First-principles data

hydroxylated TiO$_2$ (anatase) (001), 4.7 terminal OH/nm^2, reaction O-H* + TiCp2Me2 → O-Ti(C5H5)2Me* + CH4 (first ligand exchange), surface supercell of 1.28 nm²
functional: transition-state theory on rev-vdW-DF2//r²SCAN+rVV10
remark: r2SCAN+rVV10 missed its lab check on barriers
base-10 logarithm of the rate constant (s⁻¹) at 100 °C, with the adsorbed state as the initial state: 11.5
base-10 logarithm of the rate constant (s⁻¹) at 200 °C, with the adsorbed state as the initial state: 11.7
base-10 logarithm of the rate constant (s⁻¹) at 300 °C, with the adsorbed state as the initial state: 11.8
base-10 logarithm of the rate constant (s⁻¹) at 400 °C, with the adsorbed state as the initial state: 11.9

amorphous Si3N4 with 4.3 F and 4.3 NH per nm², etch step (*N)3SiF + HF(g) + HF(g) → (*N)2SiF2 + *NH + HF(g) (HF breaking the Si-N back bond, with a second HF as the proton's relay), at the Si that starts bonded to F at 1.58, N at 1.73, N at 1.77 and N at 1.80 Å, whose 1.80 Å bond breaks, 1.16 nm² cell
functional: transition-state theory on RPBE//r²SCAN+rVV10
remark: r2SCAN+rVV10 missed its lab check on barriers; a lower path may exist; its edge-sharing tetrahedra may be unusually reactive; one patch of a glass that a learned potential made; one site of one small amorphous model; the surface is metastable, as it has a lower form
log10 of the forward rate constant (s⁻¹) at 25 °C, starting from the adsorbed reactant: -17.7
log10 of the forward rate constant (s⁻¹) at 250 °C, starting from the adsorbed reactant: -5.3
log10 of the forward rate constant (s⁻¹) at 600 °C, starting from the adsorbed reactant: 1.3

amorphous SiO$_2$ with a surface OH density of 4.1 nm⁻², reaction O-H* + O-In(OH)2* → (O)2In(OH)* + H2O (condensation; following O-H* + InMe3 → O-InMe2* + CH4 and then O-InMe2* + H2O → O-InMe(OH)* + CH4 and then O-InMe(OH)* + H2O → O-In(OH)2* + CH4; the grafted In is bonded to one O and one OH of the surface), simulation cell of area 1.45 nm²
functional: transition-state theory on HSE06-D3(BJ)//r²SCAN+rVV10 with a ωB97M-V cluster correction
remark: not checked against measurements; one patch of a glass that a learned potential made; the products lie above the transition state
barrier-crossing rate constant at 100 °C expressed as log10(k/s⁻¹): 10.3
barrier-crossing rate constant at 200 °C expressed as log10(k/s⁻¹): 10.8
barrier-crossing rate constant at 300 °C expressed as log10(k/s⁻¹): 11.2
barrier-crossing rate constant at 400 °C expressed as log10(k/s⁻¹): 11.4

clean Pd(111), reaction NH3 → NH2* + H* (dissociative adsorption), surface supercell of 1.05 nm²
functional: transition-state theory on RPBE//r²SCAN+rVV10
remark: r2SCAN+rVV10 missed its lab check on barriers; its electronic state is in doubt
base-10 logarithm of the rate constant (s⁻¹) at 400 °C, with the adsorbed state as the initial state: 2.6

clean Ti(0001), reaction ZnEt2 → ZnEt* + Et* (dissociative adsorption), surface supercell of 1.19 nm²
functional: transition-state theory on RPBE//r²SCAN+rVV10
remark: r2SCAN+rVV10 missed its lab check on barriers; its electronic state is in doubt; may bind too weakly, as it quenches the slab's magnetism in r2SCAN+rVV10; r2SCAN+rVV10's magnetism here may be an artefact
base-10 logarithm of the rate constant (s⁻¹) at 100 °C, with the adsorbed state as the initial state: 5.4
base-10 logarithm of the rate constant (s⁻¹) at 200 °C, with the adsorbed state as the initial state: 7.2
base-10 logarithm of the rate constant (s⁻¹) at 300 °C, with the adsorbed state as the initial state: 8.4
base-10 logarithm of the rate constant (s⁻¹) at 400 °C, with the adsorbed state as the initial state: 9.3

θ-phase TaN(0001) with one monolayer of NH occupying the lattice sites of the next N layer, reaction N-Ta(NtBu)(NEt2)2* + H → N-Ta(NtBu)(NEt2)* + HNEt2 (ligand's removal by a hydrogen atom; following N-H* + Ta(NtBu)(NEt2)3 → N-Ta(NtBu)(NEt2)2* + HNEt2; the grafted Ta is bonded to one N of the surface), surface supercell of 0.89 nm²
functional: transition-state theory on r²SCAN+rVV10
remark: not checked against measurements
base-10 logarithm of the rate constant (s⁻¹) at 100 °C, with the adsorbed state as the initial state: 0.5
base-10 logarithm of the rate constant (s⁻¹) at 200 °C, with the adsorbed state as the initial state: 3.2
base-10 logarithm of the rate constant (s⁻¹) at 300 °C, with the adsorbed state as the initial state: 5.0
base-10 logarithm of the rate constant (s⁻¹) at 400 °C, with the adsorbed state as the initial state: 6.2

otherwise H-covered AlN(0001), reaction OH* + H* → H2O(g) (recombinative desorption) at two neighbouring top atoms (Al-OH and Al-H), H on three top atoms in four, 1.00 nm² cell
functional: transition-state theory on HSE06-D3(BJ)//r²SCAN+rVV10
remark: r2SCAN+rVV10 missed its lab check on barriers; a higher saddle may lie on the way; the products lie above the transition state
decadic logarithm of the kinetic constant for passing over the barrier, k in s⁻¹, at 1100 °C: 4.7
decadic logarithm of the kinetic constant for passing over the barrier, k in s⁻¹, at 1350 °C: 5.9
decadic logarithm of the kinetic constant for passing over the barrier, k in s⁻¹, at 1600 °C: 6.9

Ta(110) whose terrace holds 4.9 Cl atoms per nm², etch step *TaOCl + *Cl → TaOCl2(g) (the Ta is an adatom, and takes Cl from the terrace), cell area 1.23 nm²
functional: transition-state theory on r²SCAN+rVV10
remark: not checked against measurements; the products lie above the transition state
decimal logarithm of the rate constant for surmounting the barrier (s⁻¹) at T = 25 °C: 4.2
decimal logarithm of the rate constant for surmounting the barrier (s⁻¹) at T = 250 °C: 7.7
decimal logarithm of the rate constant for surmounting the barrier (s⁻¹) at T = 600 °C: 9.6

otherwise clean GaP(001)-(2×4) with mixed dimers, reaction AsH2C(CH3)3(g) + Cl* → AsHC(CH3)3* + HCl(g) (exchange with a surface group; the molecule's H atom bonds to the surface group's Cl atom, and the rest of the molecule stays on the surface) at a surface Ga atom, hydrogen attached to an adjacent phosphorus atom, in-plane cell area 2.36 nm²
functional: transition-state theory on HSE06-D3(BJ)//r²SCAN+rVV10
remark: not checked against measurements; the barrier may be largely the molecule's release from another site; the products lie above the transition state
log_10 k(400 °C) for barrier crossing by the adsorbed reactant (k in s⁻¹): 4.3
log_10 k(550 °C) for barrier crossing by the adsorbed reactant (k in s⁻¹): 5.8
log_10 k(700 °C) for barrier crossing by the adsorbed reactant (k in s⁻¹): 6.9

pristine MgO(100) surface, ligand transfer O* + MoF6 → O-MoF5* + F*, which hands F to a top Mg atom (originally bonded to 5 O), cell area 1.41 nm²
functional: transition-state theory on HSE06-D3(BJ)//r²SCAN+rVV10
remark: not checked against measurements; a higher saddle may lie on the way; a lower path may exist; the path was followed in a higher electronic state
base-10 logarithm of the forward rate constant in s⁻¹ at 150 °C, with the adsorbed state as the initial state: -4.9
base-10 logarithm of the forward rate constant in s⁻¹ at 250 °C, with the adsorbed state as the initial state: -1.2
base-10 logarithm of the forward rate constant in s⁻¹ at 350 °C, with the adsorbed state as the initial state: 1.3

LaF$_3$ surface with (0001) orientation, ligand transfer F* + AlCl3 → Cl* + AlFCl2, which hands Cl to a top La atom (originally bonded to 9 F), cell area 1.33 nm²
functional: transition-state theory on RPBE//r²SCAN+rVV10
remark: r2SCAN+rVV10 missed its lab check on barriers; a higher saddle may lie on the way; a lower path may exist
base-10 logarithm of the forward rate constant in s⁻¹ at 150 °C, with the adsorbed state as the initial state: -0.1
base-10 logarithm of the forward rate constant in s⁻¹ at 250 °C, with the adsorbed state as the initial state: 2.2
base-10 logarithm of the forward rate constant in s⁻¹ at 350 °C, with the adsorbed state as the initial state: 3.8

stepped H-covered Si(001)-(2×1) with SB steps of the rebonded type, reaction Ge2H6(g) + H* → GeH3* + GeH4(g) (exchange with a surface group; the molecule's Ge atom gives one of its own H atoms to the leaving group, and takes the surface's) at a surface Si atom that is rebonded to a step, surface supercell of 4.73 nm²
functional: transition-state theory on rev-vdW-DF2//r²SCAN+rVV10
remark: not checked against measurements
base-10 logarithm of the rate constant (s⁻¹) at 800 °C, with the adsorbed state as the initial state: 7.2
base-10 logarithm of the rate constant (s⁻¹) at 1000 °C, with the adsorbed state as the initial state: 8.2

Re(0001) whose terrace holds 3.8 F atoms per nm², etch step *ReF4 + *F → ReF5(g) (the Re is an adatom, and takes F from the terrace), cell area 1.05 nm²
functional: transition-state theory on r²SCAN+rVV10
remark: not checked against measurements; the products lie above the transition state
decimal logarithm of the rate constant for surmounting the barrier (s⁻¹) at T = 25 °C: -5.1
decimal logarithm of the rate constant for surmounting the barrier (s⁻¹) at T = 250 °C: 2.2
decimal logarithm of the rate constant for surmounting the barrier (s⁻¹) at T = 600 °C: 6.1

H-terminated Ge(001)-(2×1) except at the reaction site, reaction CH3* + H* → CH4(g) (recombinative desorption) at facing atoms of two dimer rows (Ge-CH3 and Sn-H), surface supercell of 2.56 nm²
functional: transition-state theory on rev-vdW-DF2//r²SCAN+rVV10
remark: r2SCAN+rVV10 missed its lab check on barriers
decadic logarithm of the kinetic constant for passing over the barrier, k in s⁻¹, at 300 °C: -2.1
decadic logarithm of the kinetic constant for passing over the barrier, k in s⁻¹, at 400 °C: 0.1
decadic logarithm of the kinetic constant for passing over the barrier, k in s⁻¹, at 500 °C: 1.8

α-phase Al$_2$O$_3$(0001) surface after hydroxylation, with an areal density of bridging OH of 15.3 nm⁻², reaction O-AlMeCl* + O3 → O-AlCl(OOOMe)* (oxidant's insertion; following O-H* + AlMe2Cl → O-AlMeCl* + CH4; the grafted Al is bonded to one O and two OH of the surface), surface supercell of 1.37 nm²
functional: transition-state theory on HSE06-D3(BJ)//r²SCAN+rVV10
remark: not checked against measurements; a barrierless path may exist; a higher saddle may lie on the way; its electronic state is in doubt; one determinant describes ozone poorly; the saddle covers only a later part of the step
decadic logarithm of the kinetic constant in 1/s from the starting configuration of the reaction path at 100 °C: 8.7
decadic logarithm of the kinetic constant in 1/s from the starting configuration of the reaction path at 200 °C: 9.3
decadic logarithm of the kinetic constant in 1/s from the starting configuration of the reaction path at 300 °C: 9.6
decadic logarithm of the kinetic constant in 1/s from the starting configuration of the reaction path at 400 °C: 9.9

pristine InAs(110) surface, reaction WF6 → WF5* + F* (dissociative adsorption), surface supercell of 1.57 nm²
functional: transition-state theory on HSE06-D3(BJ)//r²SCAN+rVV10
remark: r2SCAN+rVV10 missed its lab check on barriers
base-10 logarithm of the rate constant (s⁻¹) at 300 °C, with the adsorbed state as the initial state: 5.8
base-10 logarithm of the rate constant (s⁻¹) at 400 °C, with the adsorbed state as the initial state: 6.9